Simulation summary

PET-OMat-S (machine-learned potential) predicts that ZrTaAs2 [P-6m2] has an elastic constant C44 of 113.2 GPa, a Poisson's ratio (Hill average) of 0.312, a longitudinal speed of sound in a polycrystal of 4.817 km/s, a transverse speed of sound in a polycrystal of 2.516 km/s and an elastic Debye temperature of 311.9 K.